Computed values

Q: What does HSE06 give for the N_O-Vac_Mg complex in cubic magnesium monoxide (MgO) in Fm-3m, cubic (charge +1, spin 1, about Cs symmetry, nucleus: O with 6 Mg at 2.07 to 2.15 Å, 3.95 Å from the atom with the most spin, mean of 2 alike)?
A: The principal ¹⁷O hyperfine value (smallest in size) is -0.15 MHz, the principal ¹⁷O hyperfine value (middle in size) is -0.20 MHz, the principal ¹⁷O hyperfine value (largest in size) is -1.39 MHz and the core-polarization part of the isotropic ¹⁷O hyperfine coupling is 0.20 MHz.

Task: estimate the ωB97M-V without VV10//ωB97X-D3(BJ) result for gaseous CrO2(NMe2)2 (name: bis(dimethylamido)dioxochromium).
Answer: dipole moment 4.40 D

Task: estimate the rev-vdW-DF2 result for the dissociation of adsorbed SiH₃N(CH₃)₂ into adsorbed N(CH₃)₂ and SiH₃ on Si-terminated NbSi₂(10-12) with 6.5 preadsorbed Br atoms per nm² (surface cell area 1.53 nm²) (remark: this method missed its lab check on clean surfaces' barriers; the surface itself rearranges; it binds differently on the clean surface).
Answer: energy of the transition state less that on the clean surface, both relative to the gas 2.77 eV

Q: What does r²SCAN give for an In atom (bonded to 5 O and 1 H; to 5 O without the defect; 1.85 Å from the defect) at interstitial H (charge -1; as H on metal; nearest metals In at 1.8 Å, In at 1.9 Å, Zn at 2.9 Å, Zn at 3.0 Å and Zn at 3.2 Å) in amorphous In-Zn oxide (In:Zn = 1:1) (remark: not checked against measurements; a learned potential made the glass; usually not the lowest form at this charge; without the cell's charged background, about 0.2 eV higher per unit of positive charge; with the core hole its sign may differ)?
A: The initial-state In 1s binding-energy shift (relative to its element's mean in the defect-free film) is -0.19 eV and the initial-state In 1s binding-energy shift (relative to the same atom without the defect) is -0.27 eV.

Task: estimate the rev-vdW-DF2 on r²SCAN+rVV10 geometries result for the reaction Ge-O + CH3OH → Ge-OCH3 + H-O of one molecule with one Ge-O bond in amorphous phase of GeO₂ (min. found across such bonds) (remark: the same calculation in r2SCAN+rVV10 missed its lab check on reaction energies; a learned potential made the glass; the attacked bond doesn't fully break).
Answer: reaction energy (from the free gas and the empty glass, negative if favourable) -0.82 eV

Q: What does r²SCAN+rVV10//rev-vdW-DF2 give for Al(C2H5)2Cp adsorbed on Al-terminated Ni2Al3(10-11) (remark: the same calculation in rev-vdW-DF2 missed its lab check; an adsorbate's ring lies on the surface, and has nearly left its metal; some starts fell apart, so it may be short-lived)?
A: The formation energy (against Al(C2H5)2Cp(g)) is -2.14 eV and the formation energy (against Al(s), CH4(g) and H2(g)) is 7.53 eV.

Task: estimate the HSE06 ΔSCF on r²SCAN geometries result for the Sn_Hf-Sn_Hf complex in monoclinic hafnium(IV) oxide in P2₁/c, monoclinic (charge -2, atom: Sn with 7 O at 2.16 to 2.63 Å, part of the defect) (remark: such values missed their lab check, which had only other elements).
Answer: core-level Sn 3d binding-energy shift (relative to Sn on Hf's site at charge 0) -2.39 eV

Q: What does HSE06 on r²SCAN geometries give for a Ga atom (bonded to 5 O; 3.13 Å from the defect) at an O vacancy holding one H (charge +1; as H on metal; the missing O was bonded to 1 In, 1 Ga and 1 Zn; nearest metals Ga at 1.8 Å, Zn at 1.9 Å, In at 2.3 Å, Ga at 3.2 Å and Ga at 3.5 Å) in amorphous multicomponent oxide with In, Ga and Zn cations in a mole ratio of 3:2:1 (remark: such values missed their lab check; a learned potential made the glass)?
A: The quadrupole coupling C_Q of ⁷¹Ga is -24.0 MHz.

Task: estimate the PBEsol result for a (111)-oriented CaTiO₃/CaHfO₃ perovskite superlattice (period of 2 + 2 cation planes, relaxed to zero stress) (remark: not checked against measurements).
Answer: energy relative to 0.5 perovskite CaTiO3 + 0.5 perovskite CaHfO3 65.6 meV per formula unit

Task: estimate the DD-r²SCAN result for Cu_Ga in cubic gallium monoarsenide (μ_tot(q = -1) = 1 μB, μ_tot(q = -2) = 0 μB) (remark: such values missed their lab check).
Answer: vertical emission energy if radiative (electron capture at charge -1) 0.67 eV, vertical photoionization energy (electron release from charge -2) 0.85 eV, vertical emission energy if radiative (hole capture at charge -2) 0.50 eV and vertical photoionization energy (hole release from charge -1) 0.68 eV

Task: estimate the ωB97M-V/SMD//B3LYP-D4 result for H₃O⁺-mediated Mo–O bond hydrolysis in MoO₂(OH)–OMoO₂OH (MoO₃ cluster model) in aqueous solution (+1 explicit H2O, [etchant] = 1 M, hydrolytic route) (remark: this method missed its lab check; includes the metal's uptake of water; the metal may hold too few waters; with so few waters the separated reactants lie too high, so the etchant seems too reactive; forms with a further bridge, which can be much lower, were left out).
Answer: electronic energy of the reactant complex relative to the separated reactants -59.4 kJ/mol, electronic energy of the transition state relative to the separated reactants (Mo-O breaks and H transfer) -1.2 kJ/mol and electronic energy of the product complex relative to the separated reactants -10.6 kJ/mol

Task: estimate the r²SCAN+rVV10 with PBEsol's Born charges and ε∞ result for Zn-doped rock-salt CaO (2 Zn replacing Ca in 16 formula units) (one quasi-random cell, stress-free, space group Fmm2, pseudocubic axes a ≤ b ≤ c, single domain at 0 K and fixed strain) (remark: not checked against measurements; functionals disagree on whether it's polar).
Answer: permittivity between fields of ±1 MV/cm (along a) 31.1, polarization induced by 1 MV/cm (along a) 2.67 μC/cm² and energy density stored at 1 MV/cm (along a) 1.28 J/cm³

Q: What does RPBE//rev-vdW-DF2 give for the reaction N2H4* → NH2NH* + H* on Ru(0001) precovered with 5.9 O per nm² (1.02 nm² cell) (remark: any barrier to entering the layer is left out)?
A: The energy of the transition state relative to the gas-phase reactant is 0.25 eV.

Task: estimate the HSE06 result for Nb_Zr in m-zirconium(IV) oxide (charge -1, spin 1, about C1 symmetry, nucleus: Zr with 7 O at 2.05 to 2.29 Å, 3.43 Å from the atom with the most spin) (remark: not checked against measurements).
Answer: quadrupole coupling eQVzz/h of ⁹¹Zr -20.5 MHz and field-gradient asymmetry η 0.67

Task: estimate the ωB97M-V//ωB97X-D3(BJ) result for the gas-phase ion-pair formation e⁻ + Te(NH2)(OtBu) → Te(NH2)⁻ + OtBu⁺ (rearranged) + e⁻ (remark: not checked against measurements).
Answer: thermochemical threshold energy at 0 K 6.63 eV

Task: estimate the DD-r²SCAN result for the C_Si-C_Si complex in alpha-quartz silicon(IV) oxide (ground-state configuration in each charge state) (remark: the supercell may bias an open shell's anisotropy; not checked against measurements).
Answer: lowest principal value of the elastic dipole (positive if it expands the crystal) (charge +1, Fermi level at the valence band top) -10.8 eV, middle principal value of the elastic dipole (positive if it expands the crystal) (charge +1, Fermi level at the valence band top) -4.1 eV and highest principal value of the elastic dipole (positive if it expands the crystal) (charge +1, Fermi level at the valence band top) -0.3 eV

Task: estimate the r²SCAN+rVV10 result for a C atom (in C2H6N; bonded to 3 H and N; 2.3 Å above the adsorbate-free surface's top heavy atom) of reacted Ti(NMe2)4 (split into C6H18N3Ti (on N and Si) and C2H6N (on Si)) on pristine β-Si₃N₄(0001) (adsorbed at a surface density of 0.67 × 10¹⁴ per cm²) (remark: the surface is metastable, as it has a lower form; other products may be lower).
Answer: shortest bond length C-H 1.09 Å, longest bond length C-H 1.10 Å and bond length C-N 1.47 Å

Q: What does RPBE on rescaled PBEsol geometries give for adsorbed atomic C on the (111) surface of Rh in Fm-3m (unreconstructed, with the B step (close-packed, with a triangular microfacet), on the vicinal (332) surface with terraces 12.3 Å wide, one C per 8.0 Å of step, with C at the step, bonded to 1 Rh of the step's edge, 1 Rh of the terrace and 2 Rh of the step's foot) (remark: not checked against measurements; a single point with large forces left, so relaxing it would change the energy)?
A: The energy relative to its best terrace site is -0.26 eV.

Q: What does r²SCAN+rVV10 give for an isolated H adatom on a 1T-PtS₂ monolayer (remark: this method missed its lab check on barriers)?
A: The hopping diffusion barrier in the easiest direction is 0.732 eV.

Q: What does r²SCAN give for a Si vacancy near the SiO₂/Si₀.₇₅Ge₀.₂₅(110) interface (Si₀.₇₅Ge₀.₂₅ strained to Si) (8.7 Å into the Si0.75Ge0.25 from interface 1, at a site bonded to 4 Si, Fermi level at the VBM of Si0.75Ge0.25, against Si) (remark: one site in one model; a nearby site is lower; a lower state of another sort isn't counted; not converged with the cell's size; not checked against measurements)?
A: The formation energy (charge +1) is 4.14 eV.

Task: estimate the r²SCAN on HSE06 geometries result for Y on Ti's site next to Y on Ti's site in anatase TiO2 in I41/amd (charge -1, spin 1/2, about C1 symmetry, nucleus: O with 3 Ti at 1.91 to 1.99 Å, 2.6 Å from the atom with the most spin) (remark: in a test radical the isotropic part was over 25% off the all-electron value).
Answer: isotropic ¹⁷O hyperfine coupling a -15.6 MHz and axial ¹⁷O hyperfine coupling b (A∥ = a + 2b) -9.68 MHz

Q: What does r²SCAN ΔSCF on r²SCAN+rVV10 geometries give for a surface Zn atom (bonded to 2 O and 2 F, and to F of the adsorbate; 2.7 Å below the adsorbate-free surface's top heavy atom) beside reacted HF (split into F (on Zn) and H (on O)) on fluorinated wurtzite ZnO(10-10), with 11.9 F per nm² (coverage 0.75 per nm²) (remark: its lab check passed, but had no case like this; the surface is metastable, as it has a lower form; its calibration, in a metal, may not carry over; other products may be lower)?
A: The core-level Zn 2p3/2 binding energy (from the vacuum level of the adsorbate-free surface, calibrated to one measured line) is 1028.74 eV.

Task: estimate the r²SCAN+rVV10//rev-vdW-DF2 result for CHCHCCHC surface species on a NiAl(100) slab with aluminum termination (remark: the same calculation in rev-vdW-DF2 missed its lab check).
Answer: formation energy (against CH4(g) and H2(g)) 5.80 eV

Q: What does r²SCAN+rVV10 on rescaled r²SCAN geometries give for Cl trapped at a vacancy of B in NbB2 in P6/mmm (Cl next to 1 B) (remark: not checked against measurements; the real crystal is probably full of vacancies, unlike this ideal one; the small cell strains the interstitial, raising its energy)?
A: The binding energy of interstitial Cl to the vacancy (positive if they attract, without zero-point energy) is 3.38 eV and the binding energy of interstitial Cl to the vacancy (positive if they attract, with zero-point energy from r2SCAN) is 3.41 eV.